Computed values

hexagonal WN<sub>2</sub> (space group P6<sub>4</sub>22, No. 181); DFT-r2SCAN; average QTAIM atomic volume of W: 13.5 Å^3; average QTAIM atomic volume of N: 22.6 Å^3
cubic K<sub>2</sub>LuIrO<sub>6</sub> (space group Fm-3m, No. 225); DFT-r2SCAN; average QTAIM atomic volume of K: 16.6 Å^3; average QTAIM atomic volume of Lu: 11.6 Å^3; average QTAIM atomic volume of Ir: 9.9 Å^3; average QTAIM atomic volume of O: 13.4 Å^3